DFT results

Within r²SCAN molecular dynamics, the recoil ejection of SiF from the surface of Si(110) with singly terminated top-layer atoms (0.8 per nm² carrying F instead of H, any others keeping H) (SiF group with 3 Si–Si bonds to the solid and its Si at 1.31 Å below the outermost atom, launched as a whole with 10.1 eV along the outward normal, 1.25 nm² surface cell, T = 0 K, single trajectory) is found to have a restoring force on SiF at 93.6 fs of 1.08 eV/Å and a restoring force on SiF at 120.6 fs of 0.33 eV/Å.